transition state for the protolysis reaction PtF6 + CH3CH(CH3)OH → Pt(CH3CH(CH3)O)F5 + HF in the gas phase, triplet path, step 2 of 2 by ωB97X-D3(BJ) => Pt–F distance (bond broken in the reaction) 2.35 Å, Pt-F MBO (bond broken on reaction) 0.23, H–O distance (bond broken in the reaction) 3.36 Å, H-O MBO (bond broken on reaction) 0.00, r(Pt–O) for the bond made in the reaction 2.77 Å, Mayer bond order (MBO) of the Pt–O bond created during the reaction 0.13